First-principles data

Task: estimate the HSE06 on r2SCAN geometries result for an extra Rh atom in amorphous SiO2 with one OH group per six Si (q = +2, EF = Eg/2 above the VBM, average of the lowest-energy sites of all cells) (remark: not checked against measurements; the glass is a bond-switching model).
Answer: solution energy relative to an isolated Rh atom -0.19 eV

Q: What does PBEsol on r2SCAN geometries give for an Ni atom inserted into amorphous Hf2Si2O5N2 (q = 0, average of the lowest-energy sites of the cells) (remark: not checked against measurements; a learned potential made the glass)?
A: The E_sol (ref. bulk Ni) is 0.97 eV and the solution energy relative to an isolated Ni atom is -4.49 eV.

Q: What does optB86b-vdW on r2SCAN geometries give for osmium incorporated on the hafnium sublattice in hafnium carbide [Fm-3m, #225] (chemical-potential range limited by precipitation of the pure elements or by vacancies forming spontaneously, without other compounds as competing phases) (remark: not checked against measurements)?
A: The Os impurity formation energy in the Hf-rich limit, referenced to bulk Os is 3.61 eV and the Os impurity formation energy in the C-rich limit, referenced to bulk Os is 2.19 eV.

Q: What does PBEsol on r2SCAN geometries give for an extra Mo atom in hydrogenated amorphous silicon carbonitride (SiCN:H) with 21% H (charge +4, Fermi level at mid-gap, mean over cells' lowest sites) (remark: not checked against measurements; the glass is a bond-switching model; the guest binds to a flaw of the glass in some cells; the glass settled further in some cells)?
A: The E_sol (ref. bulk Mo) is 7.01 eV and the solution energy relative to an isolated Mo atom is -0.11 eV.

Q: What does DFT-r2SCAN give for beryllium incorporated on the silicon sublattice in zirconium disilicide [Cmcm, #63] (lowest-energy inequivalent site, rich limits bounded by the elemental phases or spontaneous vacancy formation, competing compounds not considered) (remark: not checked against measurements)?
A: The Be impurity formation energy in the Zr-rich limit, referenced to bulk Be is -0.84 eV and the Be impurity formation energy in the Si-rich limit, referenced to bulk Be is -0.05 eV.

Q: What does RPBE on r2SCAN geometries give for platinum incorporated on the boron sublattice in titanium diboride [P6/mmm, #191] (remark: not checked against measurements; may not be converged with the cell's size)?
A: The solution energy of Pt relative to bulk Pt and bulk B is 5.33 eV.

Q: What does DFT-r2SCAN give for tantalum incorporated on the aluminum sublattice in Mo3Al [Pm-3n, #223] (chemical-potential range limited by precipitation of the pure elements or by vacancies forming spontaneously, without other compounds as competing phases) (remark: not checked against measurements)?
A: The Ta impurity formation energy in the Mo-rich limit, referenced to bulk Ta is 0.42 eV and the Ta impurity formation energy in the Al-rich limit, referenced to bulk Ta is 1.45 eV.

Q: What does optB86b-vdW on r2SCAN geometries give for iron incorporated on the tantalum sublattice in tantalum nitride [P-62m, #189] (lowest-energy inequivalent site) (remark: not checked against measurements; may not be converged with the cell's size)?
A: The solution energy of Fe relative to bulk Fe and bulk Ta is 2.49 eV.